InAl3As3P in Amm2, under +1.5% shear between [100] and [001] by HSE06 -> theoretical band gap Eg 1.7 eV
carbon dioxide-I by LDA -> theoretical band gap Eg 6.5 eV
InGaB2As4 in Cm by HSE06 -> theoretical band gap Eg 0.9 eV
C6H4N2O4 in P21/c by r²SCAN+D3(BJ) -> theoretical band gap Eg 2.6 eV
CaAgTeF in P4/nmm, [001] axis strained uniaxially by -1% by HSE06 -> theoretical band gap Eg 2.2 eV
MnP-type ZrTe in Pnma, +4.5% shear strain between [010] and [001] by HSE06 -> theoretical band gap Eg 0.0 eV
SnGeSi4C4 in Cm, at 12 GPa by HSE06 -> theoretical band gap Eg 0.0 eV
CaMnAsH in P4/nmm by PBEsol+DMFT -> theoretical band gap Eg 0.0 eV
NiTe2O6F2 in P-3, fixed PtTe2O6F2 cell by HSE06 -> theoretical band gap Eg 2.4 eV
InAl3As2P2 in P3m1, [11-20] axis strained uniaxially by -1% by DD-PBE0 -> theoretical band gap Eg 2.0 eV
HgIn2PbI3Cl in P-1, ordering with P1 symmetry, 47% of pairs unlike by PBEsol -> theoretical band gap Eg 0.7 eV
SrCaTi2O6 in Pmn2_1 by HSE06 -> theoretical band gap Eg 3.7 eV
C4H4N8O2 in P2_1/c, [001] axis strained uniaxially by -2.4% by HISS -> theoretical band gap Eg 4.0 eV
Mg4Sc5Ni in P4/mmm by HSE06 -> theoretical band gap Eg 0.0 eV
C8O4Se2 in Pca2_1, fixed C8O4S2 cell by mBJ -> theoretical band gap Eg 2.1 eV
Au4AgGa in Cmmm by HISS -> theoretical band gap Eg 0.0 eV
B2 RhAl in Pm-3m, -0.75% biaxial strain in the (001) plane by LAK -> theoretical band gap Eg 0.0 eV
C8H18As2O4 in C2/m, at 2 GPa by HSE06+D3 -> theoretical band gap Eg 5.4 eV
Ti4MnPd3 in P4/mmm by BEEF-vdW -> theoretical band gap Eg 0.0 eV
BaFePtP2 in F222, uniaxial [110] strain of -4.5%, laterally clamped by r2SCAN -> theoretical band gap Eg 0.0 eV
Pb3SnCd2Te6 in P3m1 by PBEsol -> theoretical band gap Eg 0.0 eV
C12H12N2Te2 in P-1, at 2 GPa by r²SCAN+D3(BJ) -> theoretical band gap Eg 1.3 eV
ZrO2 (zirconia) in Pca2_1, under +4.5% shear between [010] and [100] by HSE06 -> theoretical band gap Eg 5.5 eV [experiment: unstrained ZrO2 (phase not stated): band gap 5.8 eV (indirect)]
Na4MgSi2Se6 in C2, [100] axis strained uniaxially by -1% by B1WC -> theoretical band gap Eg 3.8 eV [experiment: unstrained Na4MgSi2Se6 (monoclinic, C2): band gap 2.85 eV]